YCoAl₁₁ (space group C2/m)
functional: r2SCAN
mean Bader charge (Y): 1.56 e
mean Bader charge (Co): -2.87 e
mean Bader charge (Al): 0.12 e